First-principles data

formula & symmetry & theory & B$_0$ [GPa] \\
\hline
monoclinic Y$_8$Au$_4$MgInGa$_2$ & P2/m, No. 10 & PET-MAD-S 1.6 (machine-learned potential) & 70 \\
monoclinic TaMo$_3$Ir$_8$Co$_4$ & Cm, No. 8 & MACE-MPA-0 (machine-learned potential) & 318 \\
monoclinic Ag$_3$Pd$_2$Sn & C2, No. 5 & DFT-PBEsol & 136 \\
monoclinic CaInO$_2$Cl & C2/m, No. 12 & MACE-MPA-0+D3(BJ) (machine-learned potential) & 39 \\
La2Ni3Ge & P-6m2 & DFT-PBEsol & 97 \\
hexagonal NbMo$_2$C$_3$ & P$\bar{6}$2c, No. 190 & DFT-r2SCAN & 332 \\
monoclinic Ca$_3$Sc$_2$HfAs$_6$ & C2/m, No. 12 & MACE-MPA-0 (machine-learned potential) & 65 \\
NbVMoSi & Ama2 & DFT-r2SCAN & 219 \\
trigonal Mn$_2$AlO$_6$ & P$\bar{3}$1m, No. 162 & DFT-PBEsol & 222 \\
BaSrSH2 & C2/m & DFT-r2SCAN & 39 \\
tetragonal In$_4$SiCS$_2$ & I$\bar{4}$2m, No. 121 & PBE0+SOC & 71 \\
monoclinic CaAs$_2$ & P2$_1$/m, No. 11 & DFT-PBEsol & 50 \\
tetragonal ZrV$_2$Ga$_4$ & I4/mmm, No. 139 & DFT-HSE06 & 147 \\
B5PAs2Sb2 & Imm2 & DFT-PBEsol & 128 \\
TaPtCu4 & F-43m & PET-OMAD-S (machine-learned potential) & 205 \\
hexagonal Zr$_3$Rh$_2$PdAl$_3$ & P$\bar{6}$2m, No. 189 & MACE-MPA-0 (machine-learned potential) & 146 \\
tetragonal CoPtNi$_2$ & P4/mmm, No. 123 & EAM (force field) & 204 \\
rhombohedral Mo$_3$N$_2$ & R$\bar{3}$m, No. 166 & SevenNet-0 (machine-learned potential) & 340 \\
SrCaPt2Al6 & Amm2 & PET-OMAD-S (machine-learned potential) & 75 \\
orthorhombic MgTa$_2$Se$_2$S$_2$ & Pnnm, No. 58 & DFT-r2SCAN & 89 \\
tetragonal MgAg$_2$SiS$_4$ & I$\bar{4}$2m, No. 121 & DFT-r2SCAN & 64 \\
triclinic SbTeS & P$\bar{1}$, No. 2 & SOGGA & 24 \\
monoclinic MoW$_2$Mn$_6$Si$_3$ & C2/m, No. 12 & DFT-r2SCAN & 287 \\
orthorhombic Mg$_8$Pt$_2$Bi$_3$ & Cmmm, No. 65 & PET-OMat-S (machine-learned potential) & 46 \\